First-principles data

1. a-SiO₂ surface with OH coverage of 4.1 nm⁻², etch step (*O)SiF3 + COF2(g) → *OCOF + SiF4(g) (COF2 breaking the last Si-O back bond; once the site has reacted with 2 HF), at the Si that starts bonded to F at 1.56, F at 1.57, F at 1.57 and O at 1.60 Å, whose 1.60 Å bond breaks, 1.45 nm² cell: RPBE//r2SCAN+rVV10 (remark: not checked against measurements; a better way to the gas may need less; one patch of a glass that a learned potential made; one site of one small amorphous model; the surface is metastable, as it has a lower form) desorption energy of the gas-phase product -0.12 eV
2. (2×1) phase of Cl-covered Si(001), reaction Ge2H6(g) + Cl* → GeH3* + GeH3Cl(g) (exchange with a surface group; the two bonds swap partners) at a surface Si atom, 2.36 nm² cell: r2SCAN+rVV10 (remark: not checked against measurements; includes a rearrangement after desorption; other bonds change too; the product isn't quite the equation's) desorption energy of the gaseous product -0.15 eV
3. H-terminated Si(001)-(2×1) with nonrebonded SB steps, reaction H* + H* → H2(g) (recombinative desorption) at two neighbouring atoms of a step's edge (Ge-H and Ge-H), 4.73 nm² cell: HSE06-D3(BJ)//r2SCAN+rVV10 (remark: not checked against measurements; a state with two lone dangling bonds may have a lower, spin-polarized form; includes a rearrangement after desorption; its electronic state is in doubt) desorption energy of the gaseous product -0.06 eV
4. a-Si₃N₄ with 4.3 NH₂/nm² and 4.3 NH/nm², etch step (*N)2SiF2 + HF(g) + H2O(g) → (*N)SiF3 + *NH + H2O(g) (HF breaking the Si-N back bond, with H2O as the proton's relay; once the site has reacted with 1 HF), at the Si that starts bonded to F at 1.59, F at 1.61, N at 1.73 and N at 1.75 Å, whose 1.73 Å bond breaks, 1.16 nm² cell: r2SCAN+rVV10 (remark: not checked against measurements; a better way to the gas may need less; its edge-sharing tetrahedra may be unusually reactive; one patch of a glass that a learned potential made; one site of one small amorphous model; the surface is metastable, as it has a lower form) desorption energy of the gas-phase product 0.57 eV